## Ac₂O₂S [P3̄m1], temperature: 300
DFT (r2SCAN) results
r2SCAN Boltzmann-transport lattice thermal conductivity κl along the best-conducting direction at 300 K: 13.45 W m-1 K-1
κL (avg., isotopically pure, 300 K, r2SCAN-BTE): 11.85 W m-1 K-1
4-phonon to total scattering rate ratio for heat-carrying modes (phonon BTE, r2SCAN, 300 K): 5.8 %
Λ50 at 300 K (phonon BTE, r2SCAN): 73.7 nm
κph,a (300 K, r2SCAN BTE): 13.45 W m-1 K-1
κL along b at 300 K (r2SCAN, phonon BTE): 13.45 W m-1 K-1

## PtAl₄ [Cmmm]
G0W0 from r2SCAN results
excited-electron lifetime at 2 eV from one-shot GW: 11.4 fs
G0W0 electron inelastic mean free path at 2 eV: 10.5 nm
G0W0 electron inelastic mean free path at 5 eV: 2.6 nm
G0W0 quasiparticle lifetime of holes 2 eV below the Fermi level: 9.3 fs
G0W0 hole inelastic mean free path at 2 eV: 8.1 nm

## Cu₃Zn₂Ga [P3̄m1]
r2SCAN, from the Fermi surface results
mean plasma energy ħω_p: 8.67 eV

## Rb14Cu30Au15 [P4/mmm], wavelength: 633, thickness: 10
r2SCAN, for the best-conducting or the mean polarisation results
remark: above a zero of ε1 at 1.67 eV that is too damped to count
Epl of the lowest plasmon mode (best-conducting or average polarization): 6.63 eV

## zircon-type lutetium vanadate [I4₁/amd], temperature: 300
DFT (PBEsol) results
κL along the c axis at 300 K from the phonon BTE with PBEsol: 6.85 W m-1 K-1
experiment: thermal conductivity 8 W/(m K) (single crystal, along c, undoped, approximate literature average)

## ScSbO₄ [Cmmm]
PBEsol, at 300 K with vibrations results
PBEsol volume at 300 K including vibrational effects: 11.96 A^3/atom

## MgAl [Pmma], spin-orbit: if heavy
r2SCAN with the coupling to phonons results
r2SCAN electronic specific heat coefficient γ, including any spin-orbit correction: 2.40 mJ/(mol K²)

## dihydrogen monoxide (H₂O) [Cmc2₁]
optB86b-vdW results
volumetric mass density: 1.01 g/cm³
formation energy ΔEcp relative to the most competing phases: -322 meV per atom
experiment: density 0.92 g/cm³ (ice XI (orthorhombic))

## Ba₂CuO₃ [C2/m]
an independent-particle absorption spectrum (r2SCAN+U) results
theoretical maximum solar cell efficiency for a film 100 nm thick: 16.7 %

## RuN3Cl2 [P-1]
r2SCAN+rVV10 results
highest Γ-point phonon frequency without LO–TO splitting: 2252 cm-1
Raman scattering efficiency of the strongest peak in the 120–400 cm⁻¹ range: 280.2 10⁻⁹ per cm and steradian
integrated intensity of the strongest Raman peak between 120 and 400 cm⁻¹ relative to the whole spectrum: 7 %
total Raman efficiency S_tot in the 120–400 cm⁻¹ window without LO lines: 1251.2 10⁻⁹ per cm and steradian

## NaCu₃Hf₂O₆ [C2/m]
DFT (r2SCAN) results
bulk modulus B0: 114 GPa

## FeAl₂V₃O₁₂ [C2/m]
r2SCAN+U results
cell volume per atom: 11.0 A^3/atom